gaseous SiEt3Cl (name: chlorotriethylsilane) was studied in ωB97M-V without VV10//ωB97X-D3(BJ), where its dipole moment equals 2.16 D.

Within PBEsol + a Boltzmann size-effect model, hexagonal LuRh₃B₂ (space group P6/mmm) (single-crystalline, specularity parameter p = 0, average over crystal orientations) (remark: not checked against measurements; its bulk resistivity comes from a calculation that missed its lab check) is found to have a thin-film resistivity at 295 K (5 nm thick) of 89.5 μΩ cm, a thin-film resistivity at 295 K (10 nm thick) of 73.9 μΩ cm, a thin-film resistivity at 295 K (20 nm thick) of 66.0 μΩ cm and a thin-film resistivity at 295 K (50 nm thick) of 61.5 μΩ cm.

The etch step (*O)Si(OH)3 + H2O(g) + H2O(g) → *OH + H2O(g) + Si(OH)4(g) (H2O breaking the last Si-O back bond, with a second H2O as the proton's relay; once the site has reacted with 2 H2O) on a-SiO₂ with 4.1 surface OH sites per nm² (Si site, reactant r(Si-O) = 1.61, 1.61, 1.63, 1.65 Å, rupture of the 1.63 Å bond, A_cell = 1.45 nm²) was studied in r2SCAN+rVV10 (remark: one patch of a glass that a learned potential made; one site of one small amorphous model; the surface is metastable, as it has a lower form), where its lower bound on the transition state's imaginary frequency equals 216 cm-1.

Within r²SCAN, the (010) surface of HfSi2 (space group Cmcm) (C49 structure, axes c < a < b, 21.9 Å slab, with a stepped cut in a cell of 3.64 × 7.31 Å, on one of the slab's two faces, for the Si atom 0.66 Å below the outermost atom) is found to have a Bader charge of -0.47 e and a shortest Si-Si distance of 2.29 Å.

HfCl₄ on bare θ-TaN(0001) with an Ta outermost layer (1.12 intact molecules per nm²) was studied in rev-vdW-DF2 (remark: the same calculation in r2SCAN+rVV10 missed its lab check; partly dissociated, with a bond stretched by over 18%; the surface is metastable, as it has a lower form; at best metastable, as a reacted form is lower in r2SCAN+rVV10), where its adsorption energy (negative if bound) equals -3.24 eV.

Within scalar-relativistic r2SCAN, an isolated pair of neutral K and Au atoms (lowest electronic state found) is found to have a highest occupied orbital energy (0.3 Å apart) of -4.56 eV, a highest occupied orbital energy (0.35 Å apart) of -4.22 eV, a highest occupied orbital energy (0.4 Å apart) of -3.89 eV, a highest occupied orbital energy (0.45 Å apart) of -2.72 eV, a highest occupied orbital energy (0.5 Å apart) of -2.23 eV and a highest occupied orbital energy (0.6 Å apart) of -2.82 eV.

the gas-phase reaction Ag(acac) + H2O → Ag(OH) + Hacac (acac: acetylacetonato) was studied in ωB97M(2)//PBE0-D3(BJ) (remark: not checked against measurements), where its reaction enthalpy at 298 K equals 92.9 kJ/mol.

O interstitial in an Pt(111)/amorphous Al₂O₃/Pt(111) stack (distance to the outermost electrode plane 1.5 Å, interface 2, sheet density 9.9×10¹³ cm⁻²) was studied in GGA-PBEsol (remark: one site in one model; includes a wider rearrangement of the stack; not checked against measurements), where its formation energy at the electrode's Fermi level (against O2 molecules) equals -1.24 eV.

Within optB88-vdW//rev-vdW-DF2, Si(CH3)(N(C(CH3)(NCH(CH3)2))(CH(CH3)2)) adsorbed on Cu(111) (remark: the same calculation in rev-vdW-DF2 missed its lab check) is found to have a formation energy (against CH4(g), SiH4(g), NH3(g) and H2(g)) of 5.60 eV.

The reaction SiCl2(g) → SiCl2* (addition to dangling bonds; the Si atom bridges the two sites) at an atom of a step's edge and the lower terrace's nearest (bare Si and bare C) on stepped (0001̄) surface of 4H-SiC (bilayer step height), all other surface sites capped by H (2.62 nm² surface cell) was studied in rev-vdW-DF2//r2SCAN+rVV10 (remark: r2SCAN+rVV10 missed its lab check on barriers; a barrierless path may exist), where its activation barrier (from the adsorbed state) equals -0.03 eV, its transition-state energy (relative to the separated reactants) equals -1.48 eV and its reverse barrier equals 2.39 eV.

Randomly distributed H interstitials in cubic Rh (rhodium) (space group Fm3̄m) (5.8 for every 100 atomic sites of the perfect crystal) was studied in GGA-PBEsol, where its root-mean-square displacement of the atoms from their lattice sites equals 0.03 Å, its largest principal strain against the perfect crystal at equal volume (in any cell, uncertain by up to 2 points) equals 0.1 % and its mean number of Rh neighbors of an interstitial equals 6.

Within r2SCAN+rVV10, V_W–H_ad complex, free-standing 2H-WSe₂ monolayer (remark: not checked against measurements) is found to have a binding energy (positive if they attract) (between neutral defects) of 2.22 eV.

polar orthorhombic (Pca21) ZrO2 with Gd on 6.25% of the cation sites and compensating vacancies on 1.56% of the O sites ((111) film at -1% biaxial strain, one quasi-random Zr30Gd2O63 cell) was studied in r2SCAN+rVV10, where its density equals 6.181 g/cm³ and its effective polar phonon frequency equals 289 cm-1.

An O atom (in MoO2; bonded to Mo, and to 3 Co of the surface) of the adsorbed product of the step MoO2Cl* → MoO2* + Cl* (earlier: MoO2Cl2 dissociates at its bond to Cl) on bare Co(0001) surface (areal coverage of 1.19 per square nanometer) was studied in r2SCAN+rVV10 (remark: the product may have lower forms), where its bond length O-Mo equals 1.92 Å, its shortest bond length O-Co (to the surface) equals 1.99 Å, its longest bond length O-Co (to the surface) equals 2.08 Å and its height above the adsorbate-free surface's top heavy atom equals 1.4 Å.

Within ωB97M-V//ωB97X-D3(BJ), the gas-phase ion-pair formation e⁻ + MoCl4(NCMe) → MoCl3(NCMe)⁺ + Cl⁻ + e⁻ (NCMe: acetonitrile) (remark: not checked against measurements) is found to have a thermochemical threshold energy at 0 K of 6.81 eV.

Within LAK on r2SCAN geometries, a Ga atom (bonded to 5 O; 2.56 Å from the defect) at interstitial H (charge +1; as a hydroxyl; nearest metals Ga at 2.4 Å, Ga at 2.6 Å, Ga at 2.6 Å, Ga at 2.8 Å and Ga at 3.4 Å) in amorphous ternary oxide containing gallium and zinc in a mole ratio of 5 to 1 (remark: such values missed their lab check; a learned potential made the glass; includes a lasting rearrangement of the glass; the sign means little, as η is near 1) is found to have a quadrupole coupling C_Q of ⁷¹Ga of -18.3 MHz.

Mo (space group Im-3m) (in shear on (112) along [11-1], other stresses relaxed) was studied in r²SCAN (remark: this method missed its lab check; in r2SCAN an instability sets in before the peak), where its ideal shear strength (first peak of the true stress) equals 22.4 GPa and its ratio of the ideal strength to the shear modulus equals 0.166.

Within ωB97M-V//r2SCAN+rVV10, NH₂ on 2×1-reconstructed Si₀.₅Ge₀.₅(100) with both atoms of each dimer capped by one H (0.82 intact molecules per nm²) (remark: not checked against measurements; one random arrangement of the alloy; a bond of the surface opens) is found to have an adsorption energy (negative if bound) of -1.99 eV.

S⁻ formation from gas-phase LaS by electron attachment with loss of atomic La was studied in ωB97M-V//ωB97X-D3(BJ) (remark: not checked against measurements; includes a large, rough spin-orbit shift; an atom's spin-orbit lowering may be too small), where its thermochemical threshold energy at 0 K equals 3.48 eV.

the Sb_Si defect in the topmost plane of the Si-terminated (101̄2) surface of TaSi₂ was studied in r2SCAN+rVV10 on rescaled rev-vdW-DF2 geometries (remark: the same calculation in rev-vdW-DF2 missed its lab check on pure metals), where its substitution energy (Sb taken from gaseous SbH3 minus 3/2 H2, Si returned to solid Si) equals -1.97 eV and its segregation energy (from the like site 4.2 Å deep, negative if this site is favored) equals -2.32 eV.

Within rev-vdW-DF2 on r2SCAN+rVV10 geometries, the reaction Si-F + HCl → Si-Cl + HF of one molecule with one Si-F bond in amorphous silicon oxyfluoride (SiOF) whose F atomic fraction is 7% (represented by Si₃₆F₈O₆₈) (for one reaction site picked to give a low-energy product, where F bonded to 1 Si is displaced from Si bonded to 1 F and 3 O, breaking a 1.58 Å bond) (remark: the same calculation in r2SCAN+rVV10 missed its lab check on reaction energies; the glass is a bond-switching model) is found to have a reaction energy (from the free gas and the empty glass, with the by-product removed to the gas, negative if favourable) of 0.37 eV.

Within DD-PBE0 on HSE06 geometries, the C-Ge pair (C_N–Ge_Si) in β-silicon nitride (charge 0, spin 1/2, on the N site with 3 Si at a mean 1.73 Å, about Cs symmetry, nucleus: Ge with 3 N at 1.82 Å and 1 C at 1.86 Å, part of the defect, 1.86 Å from the atom with the most spin) is found to have a quadrupole coupling eQVzz/h of ⁷³Ge of 40.0 MHz and a net spin on the atom (in its Voronoi cell) of 0.008 electrons.

Within r2SCAN-D4//ωB97X-D3(BJ), gaseous InClBr (name: bromochloroindium) (remark: not checked against measurements) is found to have a vertical ionization energy of 8.96 eV, an adiabatic ionization energy of 8.08 eV, a vertical electron affinity of 2.59 eV, an adiabatic electron affinity of 3.20 eV and an anion vertical detachment energy of 3.53 eV.

Within CCSD(T) with measured sublimation enthalpies and rev-vdW-DF2's formation energy of the solid, the reaction MoH2Cp2(g) + 2 SiHCl3(g) + 2 H2(g) → MoSi2(s) + 2 CpH(g) + 6 HCl(g) is found to have a reaction enthalpy at 298 K of 2.75 eV.